First-principles data

adsorbed Zn cluster of size n = 3 on an isolated MoS2 monolayer with a 1/16 fraction of S vacancies in its top S plane, lowest-lying isomer found, unreacted with the support; r2SCAN+rVV10 (remark: this method missed its lab check); energy per metal atom referenced to the bulk phase of the metal: 0.67 eV; E_bind per atom, free-atom reference (positive = stable): 1.02 eV
supported cluster of 2 zinc atoms on bare β-Si3N4(0001), lowest-lying isomer found, unreacted with the support; rev-vdW-DF2 (remark: the same calculation in r2SCAN+rVV10 missed its lab check; the surface is metastable, as it has a lower form; the flat form isn't level); energy per metal atom referenced to the bulk phase of the metal: -0.09 eV; E_bind per atom, free-atom reference (positive = stable): 1.19 eV